Computed values

trigonal Cu2Al3 (P-3m1, No. 164), geometry optimized at the r²SCAN level by LAK + Boltzmann transport with a constant mean free path (remark: the same calculation in r2SCAN missed its lab check) → ordinary weak-field Hall coefficient at 295 K (negative if electron-like) (field along a) 3.19 ×10⁻¹⁰ m³/C, ordinary weak-field Hall coefficient at 295 K (negative if electron-like) (field along c) 2.26 ×10⁻¹⁰ m³/C, ordinary weak-field Hall coefficient at 295 K (negative if electron-like) (averaged over directions) 2.88 ×10⁻¹⁰ m³/C